r2SCAN run on wurtzite gallium mononitride, Vac_Ga–Al_Ga center, charge -2, C1 symmetry, local vibrational mode: the 3rd highest of 5 found about its light atoms, in a phonon gap finished: normalized kinetic energy distribution (KED) weight in the mode for a neighboring N atom 1.90 Å away from the defect's Al = 0.02, angle between the c axis and the displacement of the defect Al atom = 74 degrees
r2SCAN run on cubic indium monophosphide (F-43m, cubic), P_i, charge +1, Cs symmetry, local vibrational mode: the 3rd highest of 7 found about its light atoms, mostly of atoms other than the defect's P finished: normalized kinetic energy distribution (KED) weight in the mode for a neighboring In atom 2.44 Å away from the defect's P = 0.18, fraction of the mode's kinetic energy on a nearby P atom = 0.09, mode kinetic energy fraction on the defect P = 0.08, fractional contribution to the mode's kinetic energy from one P neighbor 2.23 Å from the defect P (top contributor of 2 such neighbors) = 0.04, mode localisation by kinetic energy fraction on the more weakly participating of 2 P neighbours 2.23 Å from the defect's P = 0.04
r2SCAN run on 4H-carborundum (P6_3mc, hexagonal), N_C–C_Si center, 4H polytype, charge 0, Cs symmetry, local vibrational mode: the 2nd highest of 3, mostly of atoms other than the defect's C and N, in a phonon gap finished: fractional contribution to the mode's kinetic energy from one C neighbor 1.57 Å from the defect C (top contributor of 2 such neighbors) = 0.25, proportion of the vibrational mode's kinetic energy localised on one carbon atom 1.58 Å from the defect's carbon = 0.11, mode localisation by kinetic energy fraction on the more weakly participating of 2 C neighbours 1.57 Å from the defect's C = 0.10, fraction of the mode's kinetic energy on a nearby C atom = 0.07